Calculated properties

Q: What does MS1 give for Ga4BiSb3S8 (space group R-3m) (remark: doubtful: it includes the strain energy of another functional's geometry)?
A: The mixing energy relative to GaBiS2 and GaSbS2 in the R-3m structure is 1.660 meV/atom.